First-principles data

- interstitial F in amorphous Ga-Zn oxide (Ga:Zn = 1:2), Fermi level at the conduction band minimum, against ½F2: HISS (remark: a learned potential made the glass; not checked against measurements) standard deviation over sites of the formation energy (charge -1) 0.26 eV